{"formula": "Fe3Pt2Pd (001) surface", "sg": "P2/m", "case": "19.6 Å slab", "xc": "mTASK", "net spin moment [μB/atom]": 1.83}
{"formula": "Nb3ReSe8", "sg": "Cm", "case": "sheet, 2-layer slab", "xc": "mBEEF", "remark": "doubtful: a missing or small moment may come from starting with too little spin, or none", "net spin moment [μB/atom]": 0.00}
{"formula": "perovskite neodymium scandate", "xc": "r²SCAN-L", "net spin moment [μB/atom]": 0.60}
{"formula": "EuNiGe3 (100) surface", "sg": "I4mm", "case": "6.4 Å slab", "xc": "PBEsol", "net spin moment [μB/atom]": 1.37}